First-principles data

When NbHf$_{3}$O [#221] is calculated with r2SCAN meta-GGA, the formation enthalpy is -1.08 eV/atom.
We ran r2SCAN meta-GGA on Al$_{4}$Pt$_{3}$La$_{2}$Si [#115] and found that its free-carrier plasma energy without interband screening is 3.96 eV, its smallest principal value of unscreened ħω_p is 2.00 eV, its lowest plasmon energy is 14.70 eV, its localized surface plasmon resonance quality factor −ε$_{1}$/ε$_{2}$ at 633 nm is 0.16, its solar absorptivity of the opaque material is 39 % and its visible light transmission (VLT) through a 10 nm film is 30 %.
When CoMnMo [#74] is calculated with r2SCAN meta-GGA, the distance between nearest manganese atoms is 2.34 Å, the NN Mn–Co separation is 2.37 Å and the NN Mo–Co separation is 2.76 Å.
When V$_{3}$K$_{5}$Br$_{12}$ [#189] is calculated with r2SCAN+U+rVV10, the formation enthalpy is -1.56 eV/atom.
When In$_{2}$Mg$_{2}$La [#139] is calculated with r2SCAN meta-GGA, the V$_{zz}$ at the La nucleus is 6.64 ×10²¹ V/m², the η of the EFG at La is 0.00, the abs(C$_{Q}$) for La is 33.1 MHz, the highest La NQR frequency is 7.09 MHz, the V$_{zz}$ at the Mg nucleus is -0.69 ×10²¹ V/m² and the η of the EFG at Mg is 0.00.
We ran r2SCAN meta-GGA on Os$_{2}$KCs$_{3}$O$_{8}$ [#164] and found that its energy offset ΔE to the next same-spin valence band is 0.00 eV.
We ran r2SCAN meta-GGA on CaTaNbIr2 [I-4m2] and found that its second-order elastic constant C$_{11}$ is 251 GPa, its second-order elastic constant C$_{12}$ is 128 GPa, its second-order elastic constant C$_{13}$ is 117 GPa, its second-order elastic constant C$_{33}$ is 221 GPa, its second-order elastic constant C$_{44}$ is 48.1 GPa and its second-order elastic constant C$_{66}$ is 70.4 GPa.
We ran r2SCAN meta-GGA on PtZr [#62] and found that its Zr 4d projected DOS at the Fermi level (states/eV per Zr atom) is 0.86 and its Pt 5d projected DOS at the Fermi level (states/eV per Pt atom) is 0.13.
We ran r2SCAN meta-GGA on KCsSeO$_{3}$ [#164] and found that its m$_{h}$* (ab plane) is 26 m_e and its hole effective mass along c is 1.5 m_e.
When AuAgLa$_{2}$Si$_{2}$ [#187] is calculated with r2SCAN meta-GGA (remark: metallic, and in good metals electrons carry most of the heat), the K/G is 1.94, the P-wave velocity V$_{P}$ is 4.42 km/s, the sound velocity v$_{T}$ (shear mode) is 2.44 km/s, the Debye sound velocity v$_{D}$ is 2.72 km/s, the Debye temperature is 283 K and the minimum lattice contribution to the thermal conductivity is 0.63 W/m-K.
When Ag$_{7}$Mn [#225] is calculated with r2SCAN meta-GGA, the bulk modulus B$_{0}$ is 101 GPa.
When Fe6NiRh [Cmmm] is calculated with r2SCAN meta-GGA, the real dielectric function ε$_{1}$(633 nm) is -3.4 and the Im(ε) at 633 nm is 21.